| Compound | Case | Theory | Remark | Result |
|---|---|---|---|---|
| GeO2/Ge(110) interface | Ge atom (bonded to 4 Ge at 2.45 to 2.46 Å; 6.9 Å into the Ge from the interface) in a stack | r2SCAN ΔSCF on HSE06 geometries | atoms' shifts narrowly missed their lab check; one small model of the interface | Ge 2p CLS vs. mean BE inside the Ge 0.00 eV |
| alpha-Al2O3 | H interstitial, charge 0, spin 1/2, about S6 symmetry, nucleus: Al with 6 O at 1.85 to 1.98 Å, 2.77 Å from the atom with the most spin, mean of 6 alike | PBEsol on HSE06 geometries | this charge is never the stable one; the isotropic part lacks core polarization | ²⁷Al isotropic hyperfine coupling constant -2.59 MHz; ²⁷Al dipolar hyperfine coupling b (A∥ = a_iso + 2b) 0.66 MHz |
| a shorted capacitor of tetragonal (P4mm) BaTiO3 (001) between Pd(001) electrodes | 16 cation planes thick, ending in TiO2 below and BaO above, fcc Pd strained to fit the film, abrupt single-domain model, polarized toward the top interface, planes counted from the interface that the polarization points away from | r2SCAN+rVV10 | not checked against measurements | Bader charge averaged over the cations in cation plane 13 2.28 e; Bader charge averaged over the cations in cation plane 14 1.57 e; Bader charge averaged over the cations in cation plane 15 2.27 e; Bader charge averaged over the cations in cation plane 16 1.51 e |
| vacant N site near the boundary between Al2O3 and Al0.25Ga0.75N(0001) | 6.1 Å into the Al0.25Ga0.75N from interface 2, the N face, (000-1), of Al0.25Ga0.75N against Al2O3, total charge +2, reaction: H in the N vacancy → the vacancy + H on a nearby anion | hybrid DFT (HSE06) | one path at one site in one model; the products have a lower arrangement; not checked against measurements | reverse reaction barrier 0.83 eV; reaction energy, ΔE 1.44 eV |
| InGaZnO4 in the R3m structure with 11.1% Zr occupancy of the In positions (dopant density 1.4×10²¹ cm⁻³) | crystal with Ga and Zn in separate layers, periodic array of neutral dopants, at the undoped r2SCAN lattice, no spin-orbit coupling | TASK on r2SCAN geometries | not checked against measurements | electron Fermi energy referenced to the conduction band edge 1.201 eV |
| H3O⁺-mediated Ga–P bond hydrolysis in Ga(OH)2(H2O)–PH2 (GaP cluster model) in aqueous solution | 4 further explicit waters, etchant at 1 mol/L, hydrolysis | ωB97M-V/SMD//B3LYP-D4 | this method missed its lab check; the change with temperature is unreliable; the metal has fewer neighbors than in many solids, so may react far more easily than its film; the metal may hold too few waters; ωB97M-V's barriers on metals are below measured ones | maximum Gibbs energy rise from the reactants or any minimum to a later transition state at 80 °C 71.2 kJ mol⁻¹; common logarithm of the transition-state theory (TST) rate per bond per second in 1 molar etchant at 80 °C 2.3; maximum Gibbs energy rise from the reactants or any minimum to a later transition state at 160 °C 76.6 kJ mol⁻¹; common logarithm of the transition-state theory (TST) rate per bond per second in 1 molar etchant at 160 °C 3.7 |
| Ta substitutional at the Mo site of freestanding single-layer 2H-MoTe2 | - | hybrid DFT (HSE06) | not checked against measurements | neutral formation energy from bcc Ta and bcc Mo -0.24 eV |
| gas-phase DEA reaction e⁻ + NiO → Ni + O⁻ | - | r2SCAN-D4//ωB97X-D3(BJ) | not checked against measurements; the double hybrid and the other functionals disagree; an electronic state is unsure | Eth (thermochemical, 0 K) 2.80 eV |
| an adatom of Ti on the S face on free-standing monolayer MoSSe (Janus 2H) | - | hybrid DFT (HSE06) | - | upper end of the range of stable charges 2 e; lowest thermodynamically stable charge state 0.00 e |
| hydroxylated m-HfO2(001) with 7.6 bridging OH/nm² | band of the bend of OH bonded to two Hf (mixed with the skeletal bend at OH bonded to two Hf; antisymmetric Hf-O stretch of OH bonded to two Hf; the 5th highest in wavenumber of 5 such; one mode per cell) at the reacting site after the step O-H* + HfCl4 → O-HfCl3* + HCl, 1.1 nm² cell | r2SCAN+rVV10 | not checked against measurements; the product may have lower forms; less sure, as it couples to atoms that were held | IR intensity per cell from the dynamic dipole normal to the surface 3.4 km/mol |
| P-doped silica glass (PSG, atomic P/Si = 1/8, Si32P4O74 supercell) | one H2O molecule, at one cell's bottleneck, in a ring of 8 Si and 8 O atoms, centred 1.46 Å from the nearest atom of the undisturbed glass, closest contact H to O 1.56 Å | transition-state theory on r2SCAN+rVV10 | not checked against measurements; the glass is a bond-switching model; may hold only below about 10^4 Pa; a lower path may be missing; uncertain by an order of magnitude or more; a real film may be far more permeable | cell-specific log10 permeability (mol/(m s Pa), dilute gas, T = 25 °C) -20.0 |
| wurtzite AlN | diffusion of Al-site Hf via Al vacancies, path: the lowest for long-range travel, charge -2 | DFT (r2SCAN) | a rival form or path lies close; not checked against measurements | migration volume ΔVm = ∂Em/∂P 3.3 Å^3; ∂Em/∂ε_biax in the (001) plane, tensile strain positive 78 meV/%; min. dE_m/dε over orientations (uniaxial stress ∥ [100], tensile ε > 0) 4 meV/%; maximum strain derivative of the migration barrier over orientations, uniaxial stress along [100] (tensile strain positive) 46 meV/% |
| the reaction CH3C(C)C* → CH2C(C)C* + H* on Ru(10-15) | - | harmonic transition-state theory on rev-vdW-DF2 | this method missed its lab check on barriers | log10 k_fwd (s⁻¹) at 200 °C 8.3; log10 k_fwd (s⁻¹) at 300 °C 9.0; log10 k_fwd (s⁻¹) at 400 °C 9.6; log10(k_rev/s⁻¹) at 300 °C, per site at unit coverages 6.8 |
| wurtzite Al0.75Sc0.25N alloyed with Mg and Ti at 8.33% and 8.33% of the cation sites, respectively | stress-free, one quasi-random Al28Sc12Ti4Mg4N48 cell | DFT-LDA | - | clamped static relative permittivity perpendicular to the c axis 10.16; static relative permittivity εr along c at constant strain 14.96 |
| gas-phase dissociative ionization e⁻ + SnMe(NMe2) → Sn(NMe2)⁺ + CH3 + 2 e⁻ | - | ωB97M-V//ωB97X-D3(BJ) | not checked against measurements | Eth (thermochemical, 0 K) 8.78 eV |
| aqueous etching reaction in which HF acts with HCl to split the Si–N bond of Si(NHSiH3)2F-NHSiH3 (a model cluster for Si3N4) | 3 further explicit waters, etchant at 1 mol/L, its parts already together, associative path | r2SCAN-D4/SMD//B3LYP-D4 | this method missed its lab check; in ωB97M-V/SMD it lies below a neighboring minimum, so is no barrier from that side | ΔG_TS4 relative to the sum of the isolated reactants (H transfer, T = 25 °C) -35.4 kJ mol⁻¹ |